{"formula": "ordered RuGe0.25Si0.75", "sg": "R3", "xc": "r²SCAN", "lattice parameter a [Å]": 6.680, "lattice constant c [Å]": 8.286, "D_calc [g/cc]": 8.731, "nearest-neighbor distance averaged over all atoms [Å]": 2.395, "minimum distance from Si to its nearest neighbors [Å]": 2.386, "maximum distance from Si to its first-shell neighbors [Å]": 2.982}
{"formula": "Mo3WSSe7", "sg": "Pm", "xc": "r²SCAN+rVV10", "lattice parameter a [Å]": 5.693, "unit-cell edge length b [Å]": 3.288, "lattice constant c [Å]": 13.04, "D_calc [g/cc]": 7.186, "nearest-neighbor distance averaged over all atoms [Å]": 2.496, "β (conventional cell) [deg]": 90.03}
{"formula": "SrPtGe3", "sg": "Fmm2", "xc": "r²SCAN", "lattice parameter a [Å]": 6.412, "unit-cell edge length b [Å]": 6.365, "lattice constant c [Å]": 10.10, "D_calc [g/cc]": 8.066, "nearest-neighbor distance averaged over all atoms [Å]": 2.660, "average distance d_avg from Pt to the 5 nearest atoms [Å]": 2.502}
{"formula": "SrCu2SiS4", "sg": "I-42m", "case": "(001) in-plane biaxial strain of +1.2%", "xc": "r²SCAN", "lattice parameter a [Å]": 6.282, "lattice constant c [Å]": 8.019, "D_calc [g/cc]": 3.893, "nearest-neighbor distance averaged over all atoms [Å]": 2.304, "minimum distance from S to its nearest neighbors [Å]": 2.130, "maximum distance from S to its first-shell neighbors [Å]": 2.399, "measured": "unstrained SrCu2SiS4 (trigonal): density = 3.825 g/cm³ (from X-ray cell)"}
{"formula": "VAu", "sg": "P21/m", "xc": "r²SCAN", "lattice parameter a [Å]": 2.741, "unit-cell edge length b [Å]": 2.781, "lattice constant c [Å]": 8.151, "D_calc [g/cc]": 13.27, "nearest-neighbor distance averaged over all atoms [Å]": 2.610, "β (conventional cell) [deg]": 93.04}
{"formula": "ordered Sc0.5Al0.5N", "sg": "P4/mmm", "case": "(001) in-plane biaxial strain of +3.6%", "xc": "r²SCAN", "lattice parameter a [Å]": 3.159, "lattice constant c [Å]": 4.228, "D_calc [g/cc]": 3.933, "nearest-neighbor distance averaged over all atoms [Å]": 2.114, "minimum distance from Al to its nearest neighbors [Å]": 2.114, "maximum distance from Al to its first-shell neighbors [Å]": 2.234}
{"formula": "TlHF2", "sg": "R-3m", "case": "uniaxial strain ε = -0.5% along [0001]", "xc": "r²SCAN", "lattice parameter a [Å]": 4.290, "lattice constant c [Å]": 14.61, "D_calc [g/cc]": 5.207, "nearest-neighbor distance averaged over all atoms [Å]": 1.552, "minimum distance from Tl to its nearest neighbors [Å]": 2.796, "maximum distance from Tl to its first-shell neighbors [Å]": 2.796}
{"formula": "BaSr", "sg": "Pmmn", "xc": "PBEsol", "lattice parameter a [Å]": 4.264, "unit-cell edge length b [Å]": 6.982, "lattice constant c [Å]": 7.377, "D_calc [g/cc]": 3.402, "nearest-neighbor distance averaged over all atoms [Å]": 4.249}
{"formula": "V3Re", "sg": "Cmmm", "xc": "PBEsol", "lattice parameter a [Å]": 4.205, "unit-cell edge length b [Å]": 4.211, "lattice constant c [Å]": 5.967, "D_calc [g/cc]": 10.66, "nearest-neighbor distance averaged over all atoms [Å]": 2.574, "average distance d_avg from Re to the 8 nearest atoms [Å]": 2.587}
{"formula": "Mg2LaHgP3", "sg": "P63/mmc", "case": "uniaxial strain ε = +1.2% along [11-20]", "xc": "PBEsol", "lattice parameter a [Å]": 4.242, "lattice constant c [Å]": 21.04, "D_calc [g/cc]": 4.832, "nearest-neighbor distance averaged over all atoms [Å]": 2.609, "minimum distance from La to its nearest neighbors [Å]": 2.966, "maximum distance from La to its first-shell neighbors [Å]": 2.986}
{"formula": "C3IN", "sg": "P21/m", "case": "external pressure of 6 GPa", "xc": "HSE06+D3", "lattice parameter a [Å]": 4.984, "unit-cell edge length b [Å]": 5.715, "lattice constant c [Å]": 5.795, "D_calc [g/cc]": 3.624, "nearest-neighbor distance averaged over all atoms [Å]": 1.339, "minimum distance from C to its nearest neighbors [Å]": 1.158}
{"formula": "Ru4Al3In9", "sg": "P1", "case": "-1.2% biaxial strain in the (001) plane", "xc": "r²SCAN", "lattice parameter a [Å]": 6.850, "unit-cell edge length b [Å]": 6.884, "lattice constant c [Å]": 7.035, "D_calc [g/cc]": 7.612, "nearest-neighbor distance averaged over all atoms [Å]": 2.593, "minimum distance from In to its nearest neighbors [Å]": 2.604}
{"formula": "NiAs-type IrSn", "case": "(11-20) in-plane biaxial strain of +0.5%", "xc": "r²SCAN", "lattice parameter a [Å]": 4.000, "lattice constant c [Å]": 5.657, "D_calc [g/cc]": 13.25, "nearest-neighbor distance averaged over all atoms [Å]": 2.702, "minimum distance from Ir to its nearest neighbors [Å]": 2.702, "maximum distance from Ir to its first-shell neighbors [Å]": 2.829, "measured": "unstrained IrSn (NiAs type, P63/mmc): a = 3.988, c = 5.567 Å"}
{"formula": "ZrZnGa2", "sg": "P4/mmm", "case": "external pressure of 1.5 GPa", "xc": "r²SCAN", "lattice parameter a [Å]": 4.052, "lattice constant c [Å]": 3.973, "D_calc [g/cc]": 7.536, "nearest-neighbor distance averaged over all atoms [Å]": 2.837, "average Zn-site bond length (12 nearest neighbors) [Å]": 2.847}
{"formula": "RbMgH2F", "sg": "P4/mmm", "case": "uniaxial strain ε = +2.25% along [110]", "xc": "r²SCAN", "lattice parameter a [Å]": 4.126, "lattice constant c [Å]": 4.072, "D_calc [g/cc]": 3.133, "nearest-neighbor distance averaged over all atoms [Å]": 2.217, "minimum distance from F to its nearest neighbors [Å]": 2.036, "maximum distance from F to its first-shell neighbors [Å]": 2.036}
{"formula": "CsCo2P2", "sg": "I4/mmm", "xc": "PBEsol", "lattice parameter a [Å]": 3.640, "lattice constant c [Å]": 14.29, "D_calc [g/cc]": 5.487, "nearest-neighbor distance averaged over all atoms [Å]": 2.442}